Compound; Symmetry; Case; Functional; Remark; Result
ZnInGaSe₂S₂; C2; -; DFT-r2SCAN; -; "single-axis rms displacement u_rms (Zn, 0 K) 0.049 Å; single-axis rms displacement u_rms (In, 0 K) 0.041 Å; single-axis rms displacement u_rms (Ga, 0 K) 0.045 Å; single-axis rms displacement u_rms (Se, 0 K) 0.044 Å; single-axis rms displacement u_rms (S, 0 K) 0.053 Å"
GeBi₂Te₄/BiTeCl heterobilayer; -; -; HSE06 with a spin-orbit shift; unreliable, as it has next to no gap; "theoretical bandgap of BiTeCl 1.337 eV; theoretical bandgap of GeBi₂Te₄ 0.532 eV"
Ta8Pt; Fmmm; -; DFT-r2SCAN; -; "V_zz at the Pt nucleus -6.60 ×10²¹ V/m²; asymmetry parameter of the electric field gradient at Pt 0.21"
NiScS₂; P3m1; -; DFT-HSE06; -; theoretical E_g 0.73 eV
R3m GeTe(11-20) on I-42d MgGeAs2(001); -; -; r2SCAN+rVV10 with HSE06 band edges; this method missed its lab check; "valence band offset (GeTe relative to MgGeAs₂) 0.69 eV; conduction band offset (GeTe relative to MgGeAs₂) -0.23 eV"
MgAu₂In; Pmmn; -; DFT-r2SCAN; -; "V_zz at the Au nucleus 2.34 ×10²¹ V/m²; asymmetry parameter of the electric field gradient at Au 0.19"
Sr₂VN₃; C2/c; S dopant on a N site, 8f position, fractional coordinates 0.22, 0.34, 0.37, synthesis conditions most favouring the defect; r2SCAN with HSE06 band edges; further charges may be stable; energy of defect formation with the Fermi level at the gap centre 1.13 eV
rhombohedral perovskite LaAlO₃; -; vacancy on the O sublattice adjacent to a Hf dopant on an Al site; DFT-HSE06; -; "(0/−) charge transition level above the VBM 5.19 eV; (0/−) charge transition level below the CBM 0.28 eV"
BaYAuSe₃; P2₁/m; Au-197 Mossbauer data; r2SCAN+rVV10; -; "gold quadrupole splitting Δ 1.21 mm/s; V_zz at the Au nucleus 11.3 ×10²¹ V/m²; asymmetry parameter of the electric field gradient at Au 0.12"
SrIrO₃; R3̄c; -; DFT-r2SCAN; -; "Ir quadrupolar coupling constant C_Q (absolute value) 137 MHz; Ir NQR frequency ν_NQR (highest line) 68.3 MHz"
Ca2NbN3; C2/c; N vacancy, site 8f at 0.14 0.44 0.06, in the growth that favours it most; r2SCAN with HSE06 band edges; further charges may be stable; energy of defect formation with the Fermi level at the gap centre -0.30 eV
YCuTe2; P3m1; Zr on Y's site; DFT-HSE06; -; "(+/0) charge transition level above the VBM 0.56 eV; (+/0) charge transition level below the CBM 0.56 eV"
Tl₂SrHgBr₆; R3; -; r2SCAN+rVV10; -; "Hg quadrupolar coupling constant C_Q (absolute value) 32.8 MHz; Hg NQR frequency ν_NQR (highest line) 16.4 MHz"
Cd2ZnO3; Imm2; -; GW (G0W0 from HSE06); -; "theoretical minimum direct band gap 2.05 eV; theoretical SOC-corrected band gap 2.04 eV; theoretical minimum direct band gap with spin-orbit coupling 2.04 eV"
MnSi/Si(111) stack, with interfacial Mg; -; -; DFT-r2SCAN; -; γ_int 1.06 J m-2
BaFeC; P4/nmm; -; r2SCAN+rVV10; -; "plasma frequency 1.68 eV; root-mean-square Fermi velocity 2.00 ×10⁵ m/s; electrical resistivity times electron MFP 39.9 ×10⁻¹⁶ Ω m²; minimum plasma frequency 0.95 eV; largest intraband plasma frequency 1.94 eV; resistivity scaling figure of merit ρλ for the best axis 30.5 ×10⁻¹⁶ Ω m²"